Simulation summary

crystal  symmetry  theory  remark  magnetization M [μB per atom]
ZrCeBa₂O₆  C2/m  r2SCAN meta-GGA  -  0.00
FeO₂  P4₂/mnm  r²SCAN+U  -  0.00
MnTl₂GeSe₄  I4̄2m  r²SCAN+rVV10  -  0.00
WB₃P₅  R3m  r2SCAN meta-GGA  -  0.00
Li2ZnSnS4  Pc  r²SCANh  -  0.00
Cs2VAs2  Ibam  r2SCAN meta-GGA  the magnetic order is undecided  0.00
BaAu5  P6/mmm  r2SCAN meta-GGA  -  0.00
Pb₃B₄O₆F₆  P1  DFT (PBEsol)  -  0.00
Ir₃Sc₃Si₂B  P6̄2m  r2SCAN meta-GGA  -  0.00
NaH  F-43m  r2SCAN meta-GGA  -  0.00
InCo₂LiS₄  P3̄m1  r²SCAN+rVV10  -  0.00
Al₄GaCoSc  P4/mmm  r2SCAN meta-GGA  -  0.00